{"formula": "amorphous InGaZnO4 of low density (5.24 g/cm³)", "case": "O atom (bonded to 1 Ga and 3 Zn at 1.79 to 2.09 Å), defect-free, quenched sample 8", "xc": "r²SCAN with semicore states", "remark": "such values missed their lab check; a learned potential made the glass", "¹⁷O NMR quadrupolar coupling parameter C_Q [MHz]": -3.08}